DFT results

Within r²SCAN+rVV10, α-quartz SiO2(10-10) with 7.6 vicinal silanols per nm², after replacing 7.6 OH per nm² by F (1.31 nm² surface cell) (remark: from a provisional projection) is found to have an average F–Si ICOHP of added F bonded to 1 Si of -9.25 eV and an avg. F-Si bond order from ICOBI, added F on 1 Si of 0.69. Within r²SCAN+rVV10, the Si(111) surface with every top-layer Si capped by one OH, after 0.9 OH per nm² are exchanged for F (1.15 nm² surface cell) (remark: from a provisional projection) is found to have an average F–Si ICOHP of added F bonded to 1 Si of -7.79 eV and an avg. F-Si bond order from ICOBI, added F on 1 Si of 0.63.